| Formula | Symmetry | Method | Remark | Result |
|---|---|---|---|---|
| BeCdHgS3 | No. 156 | rMGGAC | - | hole conductivity effective mass (directional harmonic mean) 0.543 m0 |
| ordered Cd0.5Hg0.5S0.25Se0.25Te0.5 | No. 38 | HSE06 hybrid DFT | - | hole conductivity effective mass (directional harmonic mean) 0.137 m0; mixing enthalpy with respect to Amm2 Hg4SSeTe2 and Amm2 Cd4SSeTe2 0.328 meV atom⁻¹ |
| ScLiO2 | No. 194 | optB88-vdW | - | hole conductivity effective mass (directional harmonic mean) 1.148 m0 |
| ordered CuIn0.5Al0.5Se1.5S0.5 | No. 1 | r2SCAN meta-GGA | - | hole conductivity effective mass (directional harmonic mean) 0.433 m0; ω_max(Γ) of the simulation cell 402.7 cm⁻¹; mixing enthalpy with respect to I-4 Cu2InAlS4 and I-4 Cu2InAlSe4 2.983 meV atom⁻¹ |
| Rb2CdI3Cl | No. 71 | EV93 | doubtful | hole conductivity effective mass (directional harmonic mean) 1.516 m0 |
| Li2TlI3 | No. 115 | r2SCAN meta-GGA | doubtful | hole conductivity effective mass (directional harmonic mean) 1.173 m0 |
| Mg3Zn3S2Te3Se | Cm | HSE06 hybrid DFT | - | hole conductivity effective mass (directional harmonic mean) 0.529 m0; mixing enthalpy with respect to Cm Mg3Zn3S2Te4 and Cm Mg3Zn3S2Se4 16.47 meV atom⁻¹ |
| K2ScF5 | P4/mmm | r2SCAN meta-GGA | doubtful | hole conductivity effective mass (directional harmonic mean) 4.301 m0 |
| ordered Rb0.5Na0.5AgSe | No. 164 | r2SCAN meta-GGA | - | hole conductivity effective mass (directional harmonic mean) 0.158 m0 |
| SnPb2ZnSeTe3 | Pm | rev-vdW-DF2 | - | hole conductivity effective mass (directional harmonic mean) 0.172 m0 |
| SrHfF6 | No. 225 | AM05 | doubtful | hole conductivity effective mass (directional harmonic mean) 6.133 m0 |
| InBiSb2Se2Te4 | No. 6 | r2SCAN+D3(BJ) | doubtful: the gap is so narrow that the bands may be inverted | hole conductivity effective mass (directional harmonic mean) 0.267 m0 |